Simulation summary

compound, case, functional, mean bond length from Co to the ligand's sulfuryl O [Å], average Co–O distance to the coordinated water molecules [Å], number of H-bonds donated to outer-shell waters, no. of H-bonds accepted from outer H₂O
[Co(CH3O3S)(H2O)5]⁺(aq), "octahedral, quartet, ligand bound by 1 sulfuryl O; ligand, in any protonation state: methanesulfonate", B3LYP-D4/C-PCM with 12 explicit outer waters, 2.184, 2.124, 8, 5